- cubic Ba$_{2}$LaCoO$_{6}$ (space group Fm-3m), +2% biaxial strain in the (001) plane, other dimensions held: DFT (PBEsol) electronic density of states near the Fermi level (within about 0.2 eV) 0.573 states/eV per atom, near-E$_{F}$ spin polarization -98.83 %, maximum spin magnetic moment on a single atom 1.374 μ_B, energy relative to the unstrained structure 10.79 meV/atom, mean in-plane normal stress in the tension-positive convention 5.883 GPa
- rhombohedral Ta$_{2}$NbMo$_{3}$ (space group R-3m), on the lattice of Hf2NbMo3: hybrid DFT (HSE06) electronic density of states near the Fermi level (within about 0.2 eV) 0.478 states/eV per atom, Hill shear modulus 72.46 GPa, E$_{VRH}$ 192.6 GPa, C$_{11}$ 299.2 GPa, C$_{12}$ 148.9 GPa, C$_{13}$ 125.2 GPa
- hexagonal SrAgSn (space group P-62m): vdW-DF2 electronic density of states near the Fermi level (within about 0.2 eV) 0.485 states/eV per atom
- orthorhombic MoRe$_{2}$B$_{4}$ (space group Immm): optB86b-vdW electronic density of states near the Fermi level (within about 0.2 eV) 0.513 states/eV per atom
- cubic Pu (space group Fm-3m): vdW-DF-cx (remark: not the ground state) electronic density of states near the Fermi level (within about 0.2 eV) 4.455 states/eV per atom, avg. Fermi velocity v$_{F}$ 2.151 10⁵ m/s, near-E$_{F}$ spin polarization 69.73 %, maximum spin magnetic moment on a single atom 4.228 μ_B
- tetragonal SrGa$_{4}$Ge$_{3}$ (space group P4/mmm): hybrid DFT (HSE06) electronic density of states near the Fermi level (within about 0.2 eV) 0.397 states/eV per atom
- trigonal Sb$_{2}$B$_{2}$P$_{3}$As (space group P3m1): DFT (r2SCAN) electronic density of states near the Fermi level (within about 0.2 eV) 0.225 states/eV per atom
- Pu4BiN3 (space group Pm-3m): DFT (PBEsol) electronic density of states near the Fermi level (within about 0.2 eV) 3.274 states/eV per atom, near-E$_{F}$ spin polarization 98.23 %, Hill shear modulus 62.50 GPa, E$_{VRH}$ 157.5 GPa, C$_{11}$ 254.9 GPa, C$_{12}$ 36.74 GPa
- tetragonal Mn$_{3}$Co$_{4}$Pb (space group P4/mmm), on the lattice of Mn3Co4Ge: SOGGA electronic density of states near the Fermi level (within about 0.2 eV) 0.644 states/eV per atom, near-E$_{F}$ spin polarization 90.14 %, maximum spin magnetic moment on a single atom 2.911 μ_B
- MoCo3B2 (space group P6/mmm): DFT (r2SCAN) electronic density of states near the Fermi level (within about 0.2 eV) 0.685 states/eV per atom
- Ti3Pt4 (space group I4/mmm), on the lattice of Ti3Cu4: DFT (r2SCAN) electronic density of states near the Fermi level (within about 0.2 eV) 0.723 states/eV per atom
- hexagonal VNiGe (space group P-6m2), +1.5% shear strain between [0001] and [1-100]: SCAN electronic density of states near the Fermi level (within about 0.2 eV) 1.004 states/eV per atom, avg. Fermi velocity v$_{F}$ 1.895 10⁵ m/s